Compound	Space group	Method	Theoretical energy band gap [eV]
BaSrZn2Ge2	P-6m2	RPBE	0.00